Calculated properties

crystal  space group  case  method  remark  result
ordered In1.5Al0.5S3  R3  Hg replacing In (Hg_In) (site 1 of 3), 1/9 substitution  LDA  doubtful: the moment doesn't fit the electron count, so bands are partly filled on this k-mesh  total magnetic moment per cell 0.672 μ_B; largest local spin magnetic moment μ_spin 0.154 μ_B
sodium lanthanum oxide (NaLaO2)  R-3m  -  HSE06@PBE  -  calculated smallest direct gap 5.924 eV
Ru  Fm-3m  (111) surface, 6.5 Å film  optB88-vdW  -  D(E) averaged from about 0.2 eV below to about 0.2 eV above EF 0.961 states/eV per atom
zircon-type scandium(III) phosphate (110) surface  I41/amd  9.4-Å-thick slab  r²SCAN  -  ionization potential 8.21 eV
CoNiGeSi  Pmc21  (010) surface, 11.6 Å film  GGA-PBEsol  -  work function φ 4.37 eV
SnSiGe2  R3m  -  PET-MAD-S 1.6 (machine-learned potential)  -  mean atomic volume 25.0 Å³/atom
Ni3Sn4  C2/m  (001) surface, 10.2 Å film  LDA  -  D(E) averaged from about 0.2 eV below to about 0.2 eV above EF 0.648 states/eV per atom
ordered In0.5Al0.5Sb  P3m1  -  HSE06@PBE  -  calculated smallest direct gap 1.066 eV